DFT results

Calculations on Ga5SbSe2Te7 (P3m1) with r²SCAN+rVV10 yield a formation energy from the elements of -0.24 eV per atom.
With PET-MAD-S 1.6 (machine-learned potential), we obtain for inverse perovskite lithium barium fluoride a formation energy from the elements of -3.84 eV per atom.
With TPSS, we obtain for Si4Ta2WZr (Pmm2) (remark: doubtful: it includes the strain energy of another functional's geometry) a formation energy from the elements of -0.28 eV per atom.
With GGA-PBEsol, we obtain for Ga2PSb (P-4m2) (P-4m2 atomic arrangement with 17% mixed pairs) a formation energy from the elements of -0.20 eV per atom.
With PET-OMat-S (machine-learned potential), we obtain for As2BaCu2 (C2/m) a formation energy from the elements of -0.51 eV per atom.
With MACE-MPA-0 (machine-learned potential), we obtain for AlGa2In2N5 (R-3m) a formation energy from the elements of -0.09 eV per atom.
Calculations on Co3GeRuSi (Pm) with SevenNet-0 (machine-learned potential) yield a formation energy from the elements of -0.28 eV per atom.
Calculations on Ge2SbScSe5 (P3m1) with GGA-PBE (remark: doubtful: it includes the strain energy of another functional's geometry) yield a formation energy from the elements of -0.62 eV per atom.
Calculations on As2Co2IrNi (P-62m) with PET-OMat-S (machine-learned potential) yield a formation energy from the elements of -0.04 eV per atom.
Calculations on TaSnPt2Se8 (P2/m) with rev-vdW-DF2 yield a formation energy from the elements of -0.40 eV per atom.
With GGA-PBEsol, we obtain for AlLa2O6Y (P4/mmm) a formation energy from the elements of -3.15 eV per atom.
Calculations on Ge2PdPt (Pmc2_1) with AM05 (remark: doubtful: it includes the strain energy of another functional's geometry) yield a formation energy from the elements of -0.51 eV per atom.
With GGA-PBEsol, we obtain for IrMo (R-3m) a formation energy from the elements of -0.12 eV per atom.
Calculations on MoN6Ta5 (P-31m) with SevenNet-l3i5 (machine-learned potential) yield a formation energy from the elements of -0.86 eV per atom.
Calculations on HfN2Zr (P-6m2) with r²SCAN (remark: doubtful: it includes the strain energy of another functional's geometry) yield a formation energy from the elements of -1.96 eV per atom.
Calculations on GeNa2Zn (Cmcm) with GGA-PBE yield a formation energy from the elements of -0.15 eV per atom.